Computed values

zinc-blende Si₀.₅Ge₀.₅ was studied in GFN1-xTB (tight binding), where its energy relative to the Cm structure equals 18.20 meV/atom.